formula; space group; theory; E_form [eV/atom]
HoLuS3; #63; r2SCAN+rVV10; -2.38
Ta2NbN3; P-6m2; r2SCAN; -1.34
Li4La3Ge4; #71; r2SCAN+rVV10; -0.76
α-Sr2VO4; -; r2SCAN; -3.04
SrInCrO4; #62; r2SCAN; -2.40
Eu2RhPd; #11; r2SCAN; -0.53
Lu3RhAg2Sn3; #189; r2SCAN; -0.64
LaZr2S4; #10; r2SCAN; -2.02